reaction MoO(acac)2(OH)* + H* → MoO(acac)2* + H2O* on Mo(110), acac: acetylacetonate / harmonic transition-state theory on r²SCAN+rVV10//rev-vdW-DF2 (remark: the same calculation in rev-vdW-DF2 missed its lab check on barriers; only an estimate, as no saddle converged) / log₁₀(k_1/s⁻¹), forward step, per site with θ = 1 for each adsorbed reactant, T = 200 °C: -2.2 / log₁₀(k_1/s⁻¹), forward step, per site with θ = 1 for each adsorbed reactant, T = 300 °C: 0.6 / log₁₀(k_1/s⁻¹), forward step, per site with θ = 1 for each adsorbed reactant, T = 400 °C: 2.6 / log10 of the backward rate constant in site⁻¹ s⁻¹ at 300 °C and unit coverages: 8.6